Calculated properties

HSE06-D3(BJ)//r²SCAN+rVV10 predicts that the reaction O-SiHCl2* + H → O-SiCl2* + H2 (hydrogen abstraction by a radical; following O-H* + SiHCl3 → O-SiHCl2* + HCl; the grafted Si is bonded to one O of the surface) on low-cristobalite SiO2(101) carrying 4.9 single (Q³) SiOH groups per 100 Å² (A_cell = 1.63 nm²) (remark: not checked against measurements; no other adsorption site was searched) has an adsorption energy before reaction (negative if bound) of -0.01 eV.

r2SCAN gives an O atom (bonded to 1 In, 1 Ga and 2 Zn at 1.84 to 2.52 Å) in a-InGaZnO4 obtained at a quenching rate of 270 K ps⁻¹ (pristine, quenched model 5) (remark: such values missed their lab check; a learned potential made the glass) a quadrupole coupling C_Q of ¹⁷O of -2.61 MHz and a field-gradient asymmetry η of 0.58.